Simulation summary

alpha-Al2O3 in R-3c, H migration by the interstitial mechanism, path: the lowest for long-range travel, charge -1; PBEsol (remark: not checked against measurements); lowest eigenvalue of the saddle-point elastic dipole tensor relative to the orientation-averaged ground state (positive for lattice expansion) -7.2 eV; intermediate principal component of the activation elastic dipole, saddle point minus orientation-averaged ground state (positive if it expands the crystal) 7.8 eV; largest principal value of the saddle-point elastic dipole tensor relative to the orientationally averaged ground-state dipole tensor (positive for lattice expansion) 9.7 eV
β-Ga2O3 in C2/m, He migration by the interstitial mechanism, path: the lowest for long-range travel along one line, charge 0; PBEsol (remark: not checked against measurements); lowest eigenvalue of the saddle-point elastic dipole tensor relative to the orientation-averaged ground state (positive for lattice expansion) -1.4 eV; intermediate principal component of the activation elastic dipole, saddle point minus orientation-averaged ground state (positive if it expands the crystal) 0.8 eV; largest principal value of the saddle-point elastic dipole tensor relative to the orientationally averaged ground-state dipole tensor (positive for lattice expansion) 7.2 eV
fcc platinum, C_i migration, path: the lowest for long-range travel; RPBE (remark: the same calculation in PBEsol missed its lab check); lowest eigenvalue of the saddle-point elastic dipole tensor relative to the orientation-averaged ground state (positive for lattice expansion) -5.4 eV; intermediate principal component of the activation elastic dipole, saddle point minus orientation-averaged ground state (positive if it expands the crystal) 3.0 eV; largest principal value of the saddle-point elastic dipole tensor relative to the orientationally averaged ground-state dipole tensor (positive for lattice expansion) 3.0 eV
monoclinic HfO2 in P21/c, Zr migration by the interstitial mechanism, path: the lowest for long-range travel along one line, charge +2; r2SCAN (remark: a rival form or path lies close; not checked against measurements); lowest eigenvalue of the saddle-point elastic dipole tensor relative to the orientation-averaged ground state (positive for lattice expansion) 9.6 eV; intermediate principal component of the activation elastic dipole, saddle point minus orientation-averaged ground state (positive if it expands the crystal) 13.8 eV; largest principal value of the saddle-point elastic dipole tensor relative to the orientationally averaged ground-state dipole tensor (positive for lattice expansion) 17.0 eV